{"compound": "ZrW2AlC2", "space_group": "P6_3/mmc, hexagonal", "method": "r2SCAN", "length of lattice vector a [Å]": 3.083, "lattice parameter c [Å]": 19.07, "crystallographic density Dx [g/cc]": 10.79, "mean NN distance [Å]": 2.270}